First-principles data

DD-r²SCAN run on monoclinic HfO2 in P21/c, Cu on Hf's site, net spin 1 μB at charge 0 and 2 μB at charge -1, in a metastable form at charge -1 (remark: the same atoms are lower as another defect; the host also self-traps holes; such values missed their lab check) finished: vertical emission energy if radiative (hole capture at charge -1) = 0.38 eV, vertical photoionization energy (hole release from charge 0) = 2.72 eV